4H-silicon carbide (space group P6$_3$mc), F substituting for C, quasi-cubic (k) C site, total magnetic moment 1 μB for q = 0 and 0 μB for q = -1, metastable configuration for q = -1; HISS + one-dimensional multiphonon theory with HSE06 coupling (remark: such values missed their lab check badly, and real capture can be far faster); electron capture cross-section σ$_n$ at 300 K via direct multiphonon emission, defect charge q = 0 before capture 2.7e-15 cm²
wurtzite-structure Al$_{0.67}$Sc$_{0.33}$N with 12.5% cation-site occupancy by hafnium and 4.17% charge-compensating metal-site vacancies, σ = 0, single SQS configuration, Al$_{24}$Sc$_{16}$Hf$_6$N$_{48}$; r2SCAN+rVV10; (Z*$_{11}$ + Z*$_{22}$)/2 of N, mean, with axis 3 along c -2.83 e; mean c-axis Born effective charge of N -3.14 e
amorphous InZnO_x (In/Zn = 1/3), Zn atom (bonded to 4 O; 3.59 Å from the defect) at interstitial H (charge +1; as a hydroxyl; nearest metals Zn at 2.5 Å, Zn at 2.5 Å, Zn at 2.6 Å, Zn at 2.6 Å and Zn at 2.6 Å); LAK on r2SCAN geometries (remark: such values missed their lab check; a learned potential made the glass; includes a lasting rearrangement of the glass); ⁶⁷Zn quadrupole coupling C_Q (eQV_zz/h) 24.1 MHz
a-Ga$_2$O$_3$, O atom (bonded to 4 Ga; 2.64 Å from the defect) at an O vacancy holding one H (charge +1; as H on metal; the missing O was bonded to 3 Ga; nearest metals Ga at 1.9 Å, Ga at 2.2 Å, Ga at 2.3 Å, Ga at 3.3 Å and Ga at 3.7 Å); r2SCAN (remark: not checked against measurements; a learned potential made the glass; without the cell's charged background, about 0.2 eV higher per unit of positive charge; with the core hole its sign may differ); initial-state O 1s core-level binding energy shift relative to the O average in the defect-free film 0.33 eV; O 1s BE shift (initial state only, same atom, defective minus pristine) 0.35 eV
S occupying Si sites at the (113) twin plane in C54 TiSi$_2$, 1.4 at./nm² of solute, a < b < c; RPBE (remark: not checked against measurements); E$_{seg}$ at the most stable site vs. the same site type in bulk TiSi$_2$ (negative if bound) -0.32 eV
rock-salt MgO supercell with 4 of its 16 Mg atoms replaced by Be, one quasi-random cell, (001) film clamped to the lattice of VN, space group P1, pseudocubic axes a ≤ b, single domain at 0 K and fixed strain; PBEsol (remark: the same calculation in r2SCAN+rVV10 missed its lab check; r2SCAN+rVV10 misses the rise in permittivity seen in real (Be,Mg)O films); smallest principal static dielectric constant ε$_s$,min 8.16; second-largest principal static dielectric constant 9.94; largest principal component of the total (electronic + ionic) static dielectric tensor 14.3
gas-phase reaction MoO$_2$F$_2$ + N$_2$H$_4$ → MoO$_2$(NH$_2$NH)F + HF; r2SCAN-D4//ωB97X-D3(BJ) (remark: the same calculation in ωB97M-V missed its lab check on transition metals' reaction enthalpies); enthalpy change from reactants to products at 298 K 19.3 kJ mol⁻¹
the gas-phase addition Nb((CH3)3CN)(N(CH3)2)3 + H2O → Nb((CH3)3CNH)(N(CH3)2)3(OH); PBE0-D3(BJ)//ωB97X-D3(BJ) (remark: not checked against measurements); ΔH‡ (298 K, singlet path, vs. separated reactants) 23.6 kJ mol⁻¹